First-principles data

r2SCAN meta-GGA run on Li2Mg (space group Cmcm), on the lattice of Li2In finished: N(E) within ~0.2 eV of EF = 0.428 states/eV per atom
DFT (PBE) run on Au4 In3 Sn1 (space group Pmm2), (010) biaxial strain, ε = +1.5% finished: cell parameter a = 3.894 angstrom, length of lattice vector b = 4.233 angstrom, c-axis lattice parameter = 10.81 angstrom, ρ = 11.66 g/cc, average nearest-neighbor distance = 2.851 angstrom, shortest center-to-vertex distance in the Sn coordination polyhedron = 2.845 angstrom
DFT (PBE) run on N4 Si2 Zr1 (space group Pm) finished: V/N = 12.4 Å^3/atom
DFT-LDA run on Al1 Ti1 (space group P4/nmm), uniaxial strain ∥ [100]: -0.5% finished: calculated bandgap energy = 0.00 eV; vs expt.: unstrained Al1 Ti1 (phase not stated): band gap 0 eV (metallic, no gap)
DFT-LDA run on Cd1 Mo1 O6 Te1, ultrathin sheet finished: ionization potential (IP) = 8.12 eV
DFT-LDA run on MgZn2O3 (space group Cm), +2.4% uniaxial strain along [100] finished: effective mass of electrons = 0.21 m0
DFT (PBE) run on Cr1 Hf1 N2 (space group P-6m2), in the HfWN2 lattice (remark: doubtful) finished: N(E) within ~0.2 eV of EF = 0.415 states/eV per atom, mean carrier speed at the Fermi energy = 1.496 10⁵ m/s
DFT-LDA run on Cd3 Se4 Sn2 Te1 (space group I4mm) finished: N(E) within ~0.2 eV of EF = 0.152 states/eV per atom
GW (G₀W₀@PBE) run on hexagonal GaS, (0001) biaxial strain, ε = -0.75% finished: calculated smallest valence-to-conduction band gap at the same k-point = 2.972 eV; vs expt.: unstrained GaS (P63/mmc): smallest direct gap 2.8 eV (298 K, approximate one-photon absorption edge)
PET-OMat-S (machine-learned potential) run on L12 Ni3Au finished: speed of sound (longitudinal, polycrystalline) = 4.737 km/s, transverse acoustic velocity vT in polycrystalline form = 2.349 km/s, Debye characteristic temperature from elastic data = 337.6 K
PET-OMat-S (machine-learned potential) run on Co3 Ge2 Se2 (space group R-3m), uniaxial strain ∥ [0001]: +2.4% finished: V/N = 15.2 Å^3/atom
DFT (PBEsol) run on P2 Pb2 S7 (space group C2), uniaxial strain ∥ [001]: +0.5% finished: cell parameter a = 11.75 angstrom, length of lattice vector b = 6.114 angstrom, c-axis lattice parameter = 7.639 angstrom, ρ = 4.432 g/cc, average nearest-neighbor distance = 2.186 angstrom, shortest center-to-vertex distance in the P coordination polyhedron = 1.995 angstrom
PET-MAD-S 1.6 (machine-learned potential) run on PbZrO3 (space group Amm2), -3% biaxial strain in the (100) plane (remark: without LO-TO splitting) finished: maximum zone-center phonon frequency (no LO-TO splitting) = 638 cm⁻¹
DFT (PBE) run on L10 MnNi (space group P4/mmm), under 12 GPa pressure (remark: doubtful: the run may have ended in a false, metastable or unconverged electronic or spin state) finished: N(E) within ~0.4 eV of EF = 0.933 states/eV per atom, maximum site-projected spin moment = 2.755 Bohr magnetons
DFT (PBE) run on Ga5AlN4P2 (space group Cm), -2% biaxial strain in the (001) plane finished: V/N = 13.9 Å^3/atom
PBE0 run on ordered Hf0.75Ti0.25O2 (space group P-43m) finished: calculated bandgap energy = 5.86 eV
DFT (PBE) run on La1 O3 Sc1 (space group C2/m) finished: cell parameter a = 13.25 angstrom, length of lattice vector b = 3.801 angstrom, c-axis lattice parameter = 6.317 angstrom, ρ = 5.356 g/cc, average nearest-neighbor distance = 2.168 angstrom, lattice parameter β (conventional cell) = 115.4 deg; vs expt.: La1 O3 Sc1 (perovskite, Pnma): density 5.786 g/cm³ (from unit-cell volume)
LAK run on Au1 I4 Li1 (space group P21/c), (001) biaxial strain, ε = +0.5% finished: calculated smallest valence-to-conduction band gap at the same k-point = 0.887 eV
PET-OMat-S (machine-learned potential) run on ordered Ta0.5Nb0.5Mo (space group Pmmm), sheared by +4.5% between the [010] and [001] axes finished: total energy per atom referenced to zero strain = 9.126 meV atom⁻¹, shear stress τ = 3.933 GPa
DFT (PBE) run on CsTlTiH6 (space group P3m1) finished: calculated bandgap energy = 1.68 eV
LDA+U run on Mg3 Mn1 O4 (space group C2/m) finished: net spin moment = 0.00 μ_B/atom
HSE06@PBE run on ordered Sn0.5Si0.5C (space group P63mc), uniaxial strain ∥ [11-20]: +0.75% finished: calculated smallest valence-to-conduction band gap at the same k-point = 3.360 eV
PBE+U run on Ca2CoAsO6 (space group C2/m) finished: cell parameter a = 9.117 angstrom, length of lattice vector b = 5.419 angstrom, c-axis lattice parameter = 5.476 angstrom, lattice parameter β (conventional cell) = 125.6 deg
DFT (PBE) run on Cu1 In1 Li4 Sn2 (space group R-3m) finished: heat of formation = -0.24 eV atom⁻¹